Computed values

Calculations on aqueous H⁺ dissociation ([MoO2Cl(OH)(H2O)2] = [MoO3Cl]⁻ + 2 H2O + H⁺) with DLPNO-CCSD(T)/CBS//B3LYP-D4 plus ωB97M-V/SMD solvation with no outer waters and a literature proton hydration energy (remark: the same calculation in ωB97M-V/SMD missed its lab check; the method's mean absolute error on like measurements is 4.4 log units) yield a pK_a at 25 °C of -3.1. Calculations on the etch step *Hf + *NH2 + HBr(g) → *Hf-Br + NH3(g) (HBr turning NH2 into NH3) on aminated monoclinic HfO2(001) with bridging NH2 and OH densities of 3.8 and 3.8 nm⁻² (1.06 nm² surface cell) with HSE06-D3(BJ)//r2SCAN+rVV10 (remark: not checked against measurements; the surface is metastable, as it has a lower form) yield a net reaction energy including product desorption, relative to the separated reactants of -0.40 eV, a reaction energy ΔE = E(separated products) − E(separated reactants), best site found of -0.65 eV and an energy of the adsorbed products relative to the separated reactants, before desorption of -1.58 eV. Calculations on a F-for-Sb substitution in indium(III) antimonide with DD-RSH-CAM (remark: a charge may not be stable; a further charge may be stable; this method missed its lab check) yield a most positive stable charge of 2 e and a lowest stable charge state q of 0.00 e. Calculations on an N atom (bonded to 2 H and N, and to Zn of the surface; donating an H bond to O; one of 2 alike) of intact adsorbed N2H4 on bare amorphous InGaZnO4 (coverage 0.86 per nm²) with r2SCAN on r2SCAN+rVV10 geometries (remark: one small patch, and a learned potential made the glass) yield a Bader charge on N in the ground state of -0.87 e, a Q_Bader of N (final state, incl. core-hole charge) of -0.95 e, a gain in QTAIM electron population of the adsorbate due to the core hole (exaggerates the charge transfer) of 0.27 and a range (max − min) of N 1s shifts over like atoms in the initial-state approximation of 0.20 eV. Calculations on the gas-phase reaction YCp3(py) → YCp3 + pyridine (py: pyridine) with a collision-limit estimate on PBE0-D3(BJ) (remark: not checked against measurements) yield a common logarithm of an upper bound on the high-pressure-limit rate constant in s⁻¹ at 200 °C of 10.6, a common logarithm of an upper bound on the high-pressure-limit rate constant in s⁻¹ at 300 °C of 11.9 and a common logarithm of an upper bound on the high-pressure-limit rate constant in s⁻¹ at 400 °C of 12.8. Calculations on a vacancy on O's site in rutile SnO2 (P42/mnm) (charge +2) with r2SCAN meta-GGA (remark: a lower structure may have been missed; this charge state may not be the stable one) yield a distance of the 3 nearest-neighbour Sn atoms from the vacant lattice site of 2.30 angstrom and a d(vacancy–O) for the closest O of 2.46 angstrom. With ωB97M-V//ωB97X-D3(BJ), we obtain for the reaction TaOBr2(g) → TaOBr(g) + Br(g) (remark: not checked against measurements; a ground state's spin is unsure) a bond strength (BDE, 0 K) of 4.53 eV. Calculations on a surface Ru atom (bonded to 9 Ru, and to Cl of the adsorbate; level with the adsorbate-free surface's top heavy atom; one of 5 alike) beside reacted SiMeCl3 (split into CH3Cl2Si (on Ru) and Cl (on Ru)) on adsorbate-free Ru(0001) (surface concentration Γ = 0.99 nm⁻²) with PBEsol ΔSCF on r2SCAN+rVV10 geometries (remark: its lab check passed, but had no case like this; other products may be lower) yield a Ru 3d5/2 binding energy (referenced to the Fermi level, calibrated to one measured line) of 279.78 eV and a ruthenium 3d5/2 core-electron binding energy shift (ΔCEBE) from the same level in the substrate of -0.22 eV. With PBE0-D3(BJ)//ωB97X-D3(BJ), we obtain for the gas-phase dissociative ionization e⁻ + MoPhF5 → MoPhF4 + F⁺ + 2 e⁻ (remark: not checked against measurements) a thermodynamic threshold energy at 0 K of 20.35 eV. With ωB97X-D3(BJ), we obtain for gaseous AlHI2⁻ (doublet, anion of: hydridodiiodoaluminium) a distance between the aluminum and hydrogen atoms of 1.611 angstrom, a distance from central Al to ligand I of 2.595 angstrom, a θ(H–Al–I) of 107 degrees and a θ_I-Al-I of 107 degrees. Calculations on an Ag-for-Si substitution in 4H-silicon carbide (P6_3mc, #186) (polytype 4H, site Si(h), charge state 0, 3 unpaired e⁻, avg. over directions) with HSE06 (partly with r2SCAN force constants) + T-matrix and Boltzmann transport (remark: the same calculation in r2SCAN missed its lab check; leaves out scattering by the defect's spin or reorientation; from a small supercell, whose images affect the defect strongly) yield a defect concentration nd that lowers κL by 10% at 300 K of 1.4e+18 per cm³ and a defect concentration nd that lowers κL by 50% at 300 K of 4e+19 per cm³. With rev-vdW-DF2, we obtain for CH3C(CH3)NH(ads) → CH3C(CH3)N(ads) + H(ads) on the W(110) surface (remark: this method missed its lab check) an activation energy from the adsorbed reactant of 0.61 eV and a transition-state energy relative to the gas-phase reactant of -1.67 eV. Calculations on the gas-phase dissociative electron attachment e⁻ + InMe2(OSiH3) → InMe2⁻ + SiH3O with PBE0-D3(BJ)//ωB97X-D3(BJ) (remark: not checked against measurements) yield a thermodynamic threshold energy at 0 K of 2.96 eV. With r2SCAN+rVV10, we obtain for the reaction Ru(EtCp)(dmpd) → Ru(dmpd)* + EtCp* (Ru(EtCp)(dmpd) = (2,4-dimethylpentadienyl)(ethylcyclopentadienyl)ruthenium) at a full inhibitor layer of butylphosphonic acid (bound by BuPO3H2 → PC4H10O3* + ½ H2; 5.6 per nm²) on pristine TiN(100) (1.78 nm² supercell) (remark: not checked against measurements; a surface atom is drawn up, over an unknown barrier; from a constrained structure, not a true saddle; its electronic state is in doubt) an ETS relative to the separated reactants of 10.79 eV, an activation barrier relative to the adsorbed state of 11.26 eV and a ΔETS, inhibited minus uninhibited surface, each at its best site of 10.52 eV. With DFT (PBEsol), we obtain for the O interstitial in gallium(III) phosphide (charge state q = 0) (remark: rough, as an atom is too loosely held to be harmonic) a k_stretch(O–P) for the nearest P of 28.6 eV/Å², a k_stretch(O–Ga) for the nearest Ga of 13.6 eV/Å², a bond-stretching force constant between oxygen and its 2nd closest gallium atom of 0.7 eV/Å², a bond-stretching force constant between oxygen and its 2nd closest phosphorus atom of 1.6 eV/Å² and a spring constant for stretching between oxygen and the 3rd closest phosphorus atom of 1.6 eV/Å². With HSE06 hybrid DFT, we obtain for the vacancy-C pair (V_O–C_N) in sinoite (disilicon dinitride oxide) (charge +2, spin 1/2, about C1 symmetry, nucleus: C with 3 Si at 1.80 to 1.81 Å, part of the defect and with the most spin) an isotropic ¹³C hyperfine coupling constant of 60.2 MHz, a dipolar ¹³C hyperfine coupling constant T (A∥ = a_iso + 2T) of 67.0 MHz, a Voronoi spin population of the atom of 0.799 electrons, a s-orbital spin population in the atom's PAW sphere of 0.021 electrons and a p-projected spin magnetization within the atom's PAW sphere of 0.374 electrons.